interstitial H at the (10-12) twin boundary in WC-type TaN, most stable site, one solute atom per 0.69 nm²; DFT-r2SCAN; shortest H-Ta distance from the solute: 1.93 angstrom; shortest H-N distance from the solute: 2.36 angstrom; q_Bader of the H solute: -0.60 e; site volume of the H solute from Voronoi tessellation: 10.9 Å3